## P on the Ni site at the (111) twin boundary in MnP-type NiSi, Ni substitutional site, 1.3 Å off the boundary plane, 1 solute/1.14 nm²
r²SCAN results
remark: not checked against measurements
energy of the segregated solute minus that of the solute on a substitutional site in bulk NiSi: -0.73 eV